Computed values

Q: What does DFT-r2SCAN give for PdZr3S6 (R-3)?
A: The dNN(Zr–S) is 2.54 Å and the dNN(Pd–S) is 2.59 Å.

Q: What does DFT-r2SCAN give for PuPtZnO6 (P-31c)?
A: The magnetic moment is 0.00 Bohr magnetons per atom.

Task: estimate the r²SCAN+rVV10 result for C16H14I2N2 (P2_1/c).
Answer: E_above_hull 288 meV atom⁻¹, cohesive energy Ec 4.90 eV atom⁻¹, theoretical density 2.05 g/cm3 and SOC-corrected formation energy 0.056 eV atom⁻¹

Task: estimate the DFT-r2SCAN result for PtRu3Y2Si4 (P-4m2).
Answer: worst-axis ρ0λ 19.2 ×10⁻¹⁶ Ω m²

Q: What does r²SCAN+rVV10 give for V2MnTe4 (Fd-3m)?
A: The theoretical electronic band gap is 0.00 eV.

Task: estimate the DFT-r2SCAN result for IrNi2 (P-3m1).
Answer: avg. Bader vol. (Ni) 10.8 Å³ and avg. Bader vol. (Ir) 14.9 Å³

Q: What does DFT-r2SCAN give for HgK2Si4O10 (P-1)?
A: The avg. Bader vol. (K) is 20.1 Å³, the avg. Bader vol. (Hg) is 21.9 Å³, the avg. Bader vol. (Si) is 2.8 Å³ and the avg. Bader vol. (O) is 17.7 Å³.

Task: estimate the DFT-r2SCAN result for Ti4MnCo3 (P4/mmm).
Answer: Vzz(Mn) 2.23 ×10²¹ V/m², Mn-site field-gradient asymmetry parameter 0.00, Mn NQCC (absolute value) 17.8 MHz and Mn NQR frequency ν_NQR (highest line) 5.34 MHz

Task: estimate the DFT-r2SCAN result for Al4ZrY (F-43m).
Answer: nearest-neighbour Al–Al distance 2.71 Å, dNN(Y–Al) 3.18 Å and dNN(Zr–Al) 3.18 Å

Task: estimate the DFT-r2SCAN result for HfY2P3 (I4/mmm).
Answer: average Bader charge of Y 1.79 e, average Bader charge of Hf 1.91 e and average Bader charge of P -1.83 e

Q: What does DFT-HSE06 give for Sn2ZrBa3O9 (P-3m1)?
A: The theoretical electronic band gap is 4.48 eV.

Q: What does r²SCAN+rVV10 give for C13H12O4 (P2_1)?
A: The volume per atom is 8.8 Å^3/atom.